DFT results

formula  space group  case  functional  remark  result
Sn₄PtS₈Se₂  Cm  isolated sheet, 1 layer thick  PET-MAD-S 1.6+D3(BJ) (machine-learned potential)  -  formation energy -0.48 eV per atom
InBiS  -  Se substituting for S in a sheet, 1 in 12  HSE  -  theoretical widest gap near the Fermi level 1.943 eV; theoretical gap between filled and empty levels 1.943 eV
Sc₃CoIn  P6₃/mmc  (101̄0) surface plane, 17.7-Å-thick slab  GAM  -  work function 3.23 eV
BaZn3Ga  I4mm  -  GGA-PBEsol  without LO-TO splitting  highest zone-center phonon 175 cm⁻¹
AgZnGa  I4mm  -  GGA-PBEsol  -  formation energy -0.02 eV per atom
Sc₂ZrPd₃  P4/mmm  neutral B at an interstitial site, supercell of 24 atoms  r²SCAN+D3(BJ)  -  density of states within about 0.4 eV of the Fermi level 0.647 states/eV per atom
La₂PdCuGe₂  P6̄m2  neutral native Pd interstitial, 24-atom simulation cell, with respect to the elemental phases  HSE  doubtful: it includes the strain energy of another functional's geometry  formation energy 0.39 eV
SrPd₄Si₂  P4₂/mnm  neutral B at an interstitial site, 28-atom simulation cell, with respect to the elemental phases  LDA  doubtful: it includes the strain energy of another functional's geometry  formation energy 0.76 eV